Computed values

* TeSe (C2): r²SCAN+D3(BJ) bulk modulus 22 GPa
* CsCl-type ruthenium monosilicide: GGA-PBEsol volume 12.3 Å³/atom
* ordered Hf₀.₅Zr₀.₅O₂ (No. 11), (010) surface plane, 7.2 Å film: LDA electron affinity 2.81 eV
* SnGeSeO3, sheet: PW91 ionization energy 6.73 eV
* ordered Sc₀.₇₅Al₀.₂₅N (No. 166), Ge-for-Al substitution (GeAl), 1 in 4: r²SCAN lattice constant a 3.112 Å, lattice constant c 30.53 Å, mean distance from the doped site to its 6 nearest neighbours 2.106 Å, change in volume per atom 0.117 %
* ordered In₀.₄Ga₀.₆Sb (No. 1), neutral Ga monovacancy (VGa) (site 2 of 3), 30-atom cell: r²SCAN (remark: doubtful) net spin moment of the cell 1 μB, largest spin moment on one atom 0.114 μB
* Ir2RuFe6Ni3 (Cmmm): GGA-PBEsol net moment 1.43 μB/atom
* PbSrSn₂O₆ (No. 123): HSE06@PBE calculated band gap 3.18 eV
* PtNiAl₂ (No. 31), (100) surface plane, 4.1 Å film: GGA-PBE surface energy 1.64 J/m2
* FePtSi₂ (No. 4), (001) surface plane, 4.7 Å film: WC (remark: doubtful: it includes the strain energy of another functional's geometry) surface energy 1.42 J/m2
* B2 PdCu (No. 221): GGA-PBE mean Fermi velocity 3.742 10⁵ m/s
* thortveitite (scandium disilicate), Al-for-Si substitution (AlSi), 1 in 6: GGA-PBE substitution energy 2.20 eV
* Ti₂Ni₂GeSi (No. 31), (100) surface plane, 5.5 Å film: GGA-PBEsol work function 4.58 eV
* GaAlO₃ (No. 155), Hg-for-Al substitution (HgAl), 1 in 8: GGA-PBEsol net spin moment of the cell 1 μB, largest spin moment on one atom 0.180 μB
* CSi₃ (No. 11): RPBE density of states within about 0.4 eV of the Fermi level 0.190 states/eV per atom
* Li₂GaAlO₄ (No. 12), (010) surface plane, 7.1 Å film: HSE06@PBE calculated band gap 4.34 eV